{"formula": "orthorhombic TiHf2CN2", "sg": "Imm2, No. 44", "case": "+1.5% biaxial strain in the (001) plane", "xc": "LAK", "D(E) averaged from about 0.2 eV below to about 0.2 eV above E_F [states/eV per atom]": 0.312}